We ran DFT (PBEsol) on MgCd3O4 (space group Cmmm) (P2/m order) and found that its cell volume per atom is 12.1 A^3/atom.
We ran DFT-LDA on ZnIr2Ti2 (space group #127) and found that its average DOS within approximately ±0.2 eV of the Fermi level is 0.750 states/eV per atom.
We ran PBEsol+D3(BJ) on C22H12Te4 (space group #2) (remark: doubtful: it includes the strain energy of another functional's geometry) and found that its ΔEf is 0.21 eV/atom.
When GaLu4Mg3 (space group #123) is calculated with r2SCAN meta-GGA, the cell volume per atom is 24.3 A^3/atom.
We ran MVS on Hg3SSe2 (space group #156) and found that its theoretical lowest direct bandgap is 0.423 eV.
We ran HSE06 hybrid DFT on Hg4MgSe2Te3 (space group #160) and found that its theoretical band gap Eg is 0.00 eV.
We ran DFT-LDA on C3H12AlN (space group #160) and found that its cell volume per atom is 8.4 A^3/atom.
We ran r2SCAN+D3(BJ) on C6H4N2Se (space group #14) (at 6 GPa) and found that its wavenumber of the lowest-lying optical phonon at the Brillouin zone centre (negative if imaginary) is 44.19 cm-1.
When Ga7P5Sb2 (space group R3m) (+1.5% biaxial strain in the (10-10) plane) is calculated with DFT (PBEsol), the lattice parameter a is 3.965 Å, the lattice parameter c is 69.47 Å, the calculated density is 4.613 g cm⁻³, the avg. NN distance rNN is 2.405 Å, the minimum first-shell distance around P is 2.359 Å and the longest P–neighbour distance in the first coordination sphere is 2.429 Å.
We ran HSE06 hybrid DFT on GaIn2Zn2Ge (space group #1) (+1.6% biaxial strain in the (001) plane, other dimensions held) (remark: doubtful: this method may have relaxed the cell to another structure than the given one) and found that its average DOS within approximately ±0.2 eV of the Fermi level is 0.319 states/eV per atom, its strain energy per atom is 3.778 meV per atom and its mean in-plane stress (negative in compression) is 1.715 GPa.
We ran r2SCAN meta-GGA on Ti3Rh2Cu2Al (space group Pmm2) (+1.6% biaxial strain in the (001) plane) and found that its reflectivity R(λ = 589 nm) is 51.72 %, its refractive index n (λ = 589 nm) is 3.257, its extinction coefficient k at 589 nm is 2.977, its refractive index n (λ = 193 nm) is 1.243 and its extinction coefficient k at 193 nm is 2.147.
We ran DFT (PBEsol) on Al2Mo5C2N (space group #166) and found that its cell volume per atom is 12.5 A^3/atom.
We ran r2SCAN+rVV10 on Sn4TeS7 (space group #156) (-1.5% biaxial strain in the (0001) plane) and found that its theoretical band gap Eg is 0.94 eV.
When CrCoLi2O4 (space group #12) (+0.5% uniaxial strain along [001]) is calculated with DFT (PBEsol), the highest spin moment of any atom is 2.588 μ_B, the strain energy per atom is 0.136 meV per atom and the applied uniaxial stress (σ > 0 for tension) is 1.351 GPa.
We ran GFN1-xTB (tight binding) on MoWSSe3 (space group #6) (remark: doubtful: it relaxed to a cell whose proportions differ from the given one's by over 8%) and found that its me* is 0.82 mₑ.
When GeSn2Zn3O6 (space group #99) is calculated with DD-r2SCANH, the theoretical lowest direct bandgap is 3.170 eV.
We ran HSE06 hybrid DFT on Ga2Ti6O (space group #225) and found that its theoretical lowest direct bandgap is 0.475 eV, its polycrystalline shear modulus in the Voigt-Reuss-Hill approximation is 73.21 GPa, its Young's modulus (Voigt–Reuss–Hill average) is 189.1 GPa, its elastic stiffness constant C11 is 205.1 GPa, its elastic stiffness constant C12 is 124.3 GPa and its elastic stiffness constant C44 is 109.0 GPa.
When Mo8W2Nb (space group #12) (+2.4% biaxial strain in the (001) plane, other dimensions held) is calculated with DFT (PBEsol), the average DOS within approximately ±0.4 eV of the Fermi level is 0.587 states/eV per atom, the strain energy per atom is 31.34 meV per atom and the mean in-plane stress (negative in compression) is 13.44 GPa.
We ran r2SCAN meta-GGA on Ni6Pt5PdFe2Mn2 (space group #42) and found that its ΔEf is -0.34 eV/atom.
We ran DD-RSH-CAM on K3MnO4 (space group I-42m) and found that its theoretical band gap Eg is 6.47 eV.
When Mg3ZnO4 (space group Pmmm) (+2% biaxial strain in the (100) plane) is calculated with DFT (PBEsol), the strain energy per atom is 7.994 meV per atom and the mean in-plane stress (negative in compression) is 6.899 GPa.
We ran DFT (PBEsol) on BiCdAsO5 (space group #2) and found that its cell volume per atom is 14.5 A^3/atom.
When VTaSi6C8 (space group #6) (+3% uniaxial strain along [100], other dimensions held) is calculated with r2SCAN meta-GGA, the average DOS within approximately ±0.4 eV of the Fermi level is 0.189 states/eV per atom, the degree of spin polarisation around EF is 8.98 %, the highest spin moment of any atom is 0.932 μ_B, the strain energy per atom is 13.51 meV per atom and the applied uniaxial stress (σ > 0 for tension) is 12.79 GPa.
We ran r2SCAN meta-GGA on Zn3Ga3Si2TaO14 (space group P321) and found that its ΔEf is -2.29 eV/atom.